Calculations on ZnSnSb2 [F-43m] with r²SCAN+rVV10 yield a formation energy of -0.04 eV per atom.